DFT results

According to RPBE//rev-vdW-DF2, the splitting of surface-bound HCOOH into surface-bound COOH and H on the molybdenum (110) surface already carrying 2.3 cyclopentadienyl ligands per square nanometer (1.75 nm² cell) (remark: any barrier to entering the layer is left out) has an energy of the transition state relative to the gas-phase reactant of -0.14 eV.